DFT results

Calculations on monoclinic ordered Zr<sub>2</sub>Co<sub>2</sub>Al<sub>0.5</sub>In<sub>0.5</sub> (C2/m) with r2SCAN meta-GGA yield an average distance from the In site to its 4 nearest neighbors of 2.621 Å. With r2SCAN meta-GGA, we obtain for monoclinic ordered InP<sub>0.4</sub>As<sub>0.4</sub>Sb<sub>0.2</sub> (C2) an average distance from the In site to its 4 nearest neighbors of 2.650 Å. With rev-vdW-DF2, we obtain for In4SeS3 (Cm) an average distance from the In site to its 4 nearest neighbors of 2.635 Å. Calculations on monoclinic In<sub>4</sub>PbBaO<sub>8</sub> (Pm) with r2SCAN meta-GGA yield an average distance from the In site to its 4 nearest neighbors of 2.059 Å.